Compound  Symmetry  System  Method  Remark  Result  experiment
rhombohedral InAlN2  R3m  neutral vacancy on the N sublattice (VN) (next to 4 In), periodic cell with 32 atoms  HLE17  doubtful: the moment doesn't fit the electron count, so bands are partly filled on this k-mesh  calculated widest gap near the Fermi level 1.005 eV; calculated gap between filled and empty levels 0.000 eV  Al0.5In0.5N (alloy, wurtzite, P63mc): optical gap = 2.56 eV (film, sputtered on sapphire, degenerate n-type 10^20-10^21 cm-3, Burstein-Moss shifted)
HfTiNbN3  P3m1  B substituting for N (next to 3 Hf and 3 Nb), 1 in 27  r2SCAN+rVV10  doubtful: the result may have an error that comes from the set-up or the analysis  density of states within about 0.4 eV of the Fermi level 0.353 states/eV per atom  -